Simulation summary

Crystal  System  Functional  Remark  χ (bulk CBM, P⁺ surface) [eV]  EA (bulk band edge, negative polar face) [eV]
polar o-phase (Pca21) HfO2 (011) film with 6 layers of metal ions and vacuum on both sides  bulk polarization along c, pristine surfaces  one-shot HSE06 on r2SCAN+rVV10 orbitals and geometries  not checked against measurements; it may have no barrier to the lower form; only metastable; the k-mesh can miss a band edge  0.50  1.81